First-principles data

Formula; Symmetry; Theory; Remark; Mixing energy relative to NaCd₃ and NaGa₃ in the Fm3̄m structure [meV/atom]
Na-Cd-Ga compound NaCd₂Ga; F4̄3m; DFT-PBE; doubtful: the cell and its end members may not have kept one structure; 17.78